Mo/Mo(110), single adatom at a close-packed step with alternating Mo and Al edge atoms
functional: r2SCAN+rVV10
remark: the adatom is metastable, as it's lower once it enters or rearranges the surface; the slab's magnetism may be an artefact; the added element's arrangement is assumed
first-neighbor distance to Mo at the foot of the step: 2.36 Å
atoms-in-molecules (Bader) charge at the step foot: -0.19 e
Hirshfeld local magnetic moment magnitude at the bottom of the step: 0.01 Bohr magnetons